PBEsol on HSE06 geometries predicts that the point defect Co_La in hexagonal La2O3 (charge 0, spin 2, about Cs symmetry, nucleus: Co with 4 O at 1.83 to 1.95 Å, part of the defect and with the most spin) (remark: transition-metal guests' couplings missed their lab check; the orbital term is left out, and may be large) has a ⁵⁹Co isotropic hyperfine parameter a of -72.0 MHz and a ⁵⁹Co anisotropic HFCC T (A∥ = a_iso + 2T) of 39.7 MHz.
r2SCAN on HSE06 geometries gives Co on Sn's site in rutile SnO2 (P42/mnm) (charge +1, spin 1, about C2v symmetry, nucleus: Co with 6 O at 1.81 to 1.99 Å, part of the defect and with the most spin) (remark: transition-metal guests' couplings missed their lab check; the ground state is unsure; the orbital term is left out, and may be large; in a test radical the isotropic part was over 25% off the all-electron value) a ⁵⁹Co isotropic hyperfine parameter a of -66.9 MHz and a ⁵⁹Co anisotropic HFCC T (A∥ = a_iso + 2T) of -50.2 MHz.